Simulation summary

pristine platinum (111) substrate, In atom (in C2H6In; bonded to 2 C, and to 3 Pt of the surface) of the adsorbed product of the step InMe3 → InMe2* + Me*, coverage 0.94 per nm²
functional: PBEsol ΔSCF on r²SCAN+rVV10 geometries
remark: its lab check passed, but had no case like this; the program warned about the relaxation's electronic state; its calibration, in a metal, may not carry over; the product may have lower forms
BE(In 3d5/2) relative to the Fermi edge with single-line experimental calibration: 443.35 eV

hydroxylated cubic bixbyite In2O3(111) (3.4 bridging OH/nm²), surface In atom (bonded to 5 O; 1.5 Å below the adsorbate-free surface's top heavy atom) beside the adsorbed product of the step O-H* + InMe3 → O-InMe2* + CH4, coverage 0.56 per nm²
functional: HSE06 ΔSCF on r²SCAN+rVV10 geometries
remark: its lab check passed, but had no case like this; its calibration, in a metal, may not carry over; the product may have lower forms
In 3d5/2 BE (vs. E_vac of the adsorbate-free surface, one-point calibration to experiment): 448.80 eV